gaseous MnCp(CO)(NCMe) (name: (acetonitrile)(carbonyl)(cyclopentadienyl)manganese) was studied in G0W0@ωB97X-D3(BJ)//ωB97X-D3(BJ) (remark: not checked against measurements; a ground state's spin is unsure), where its negative of the energy of occupied level 25 relative to vacuum, counted from the highest, degenerate levels grouped equals 32.3 eV.

gaseous AuMe2(PMe3) (name: dimethyl(trimethylphosphine)gold) was studied in G0W0@ωB97X-D3(BJ)//ωB97X-D3(BJ) (remark: not checked against measurements), where its negative of the energy of occupied level 25 relative to vacuum, counted from the highest, degenerate levels grouped equals 23.1 eV and its negative of the energy of occupied level 26 relative to vacuum, counted from the highest, degenerate levels grouped equals 25.0 eV.

Within G0W0@ωB97X-D3(BJ)//ωB97X-D3(BJ), gaseous Co(CO)2(NO)(PH3) (name: dicarbonyl(nitrosyl)(phosphine)cobalt) (remark: not checked against measurements; spin-contaminated) is found to have a negative of the energy of occupied level 25 relative to vacuum, counted from the highest, degenerate levels grouped of 34.9 eV and a negative of the energy of occupied level 26 relative to vacuum, counted from the highest, degenerate levels grouped of 35.7 eV.

Within G0W0@ωB97X-D3(BJ)//ωB97X-D3(BJ), gaseous Mo(EtCp)2 (name: bis(ethylcyclopentadienyl)molybdenum) (remark: not checked against measurements) is found to have a negative of the energy of occupied level 25 relative to vacuum, counted from the highest, degenerate levels grouped of 22.1 eV, a negative of the energy of occupied level 26 relative to vacuum, counted from the highest, degenerate levels grouped of 24.5 eV and a negative of the energy of occupied level 27 relative to vacuum, counted from the highest, degenerate levels grouped of 26.6 eV.

gaseous Ni(allyl)(hfac) (name: (allyl)(hexafluoroacetylacetonato)nickel) was studied in G0W0@ωB97X-D3(BJ)//ωB97X-D3(BJ) (remark: not checked against measurements), where its negative of the energy of occupied level 25 relative to vacuum, counted from the highest, degenerate levels grouped equals 18.2 eV, its negative of the energy of occupied level 26 relative to vacuum, counted from the highest, degenerate levels grouped equals 18.4 eV, its negative of the energy of occupied level 27 relative to vacuum, counted from the highest, degenerate levels grouped equals 19.4 eV, its negative of the energy of occupied level 28 relative to vacuum, counted from the highest, degenerate levels grouped equals 20.4 eV, its negative of the energy of occupied level 29 relative to vacuum, counted from the highest, degenerate levels grouped equals 20.9 eV and its negative of the energy of occupied level 30 relative to vacuum, counted from the highest, degenerate levels grouped equals 22.0 eV.

Within G0W0@ωB97X-D3(BJ)//ωB97X-D3(BJ), gaseous TaCl4(NiPr2) (name: tetrachloro(diisopropylamido)tantalum) (remark: not checked against measurements) is found to have a negative of the energy of occupied level 25 relative to vacuum, counted from the highest, degenerate levels grouped of 23.0 eV, a negative of the energy of occupied level 26 relative to vacuum, counted from the highest, degenerate levels grouped of 23.9 eV, a negative of the energy of occupied level 27 relative to vacuum, counted from the highest, degenerate levels grouped of 23.9 eV, a negative of the energy of occupied level 28 relative to vacuum, counted from the highest, degenerate levels grouped of 24.4 eV, a negative of the energy of occupied level 29 relative to vacuum, counted from the highest, degenerate levels grouped of 24.9 eV and a negative of the energy of occupied level 30 relative to vacuum, counted from the highest, degenerate levels grouped of 25.8 eV.

gaseous AlMe(dmae) (name: (2-dimethylaminoethoxo)(methyl)aluminium) was studied in G0W0@ωB97X-D3(BJ)//ωB97X-D3(BJ) (remark: not checked against measurements), where its negative of the energy of occupied level 25 relative to vacuum, counted from the highest, degenerate levels grouped equals 30.2 eV.